First-principles data

O9 Rb2 Sr2 W2 (P-3m1)
functional: r²SCANh
E_form: -2.62 eV per atom

Co1 F1 O1 (P42/m)
functional: r²SCAN+U
E_form: -1.61 eV per atom

Ca1 Fe4 O8 Zn1 (R3m)
functional: r2SCAN meta-GGA
E_form: -1.84 eV per atom

Al1 Ge2 Lu1 Zn1 (P3m1)
functional: r2SCAN meta-GGA
E_form: -0.45 eV per atom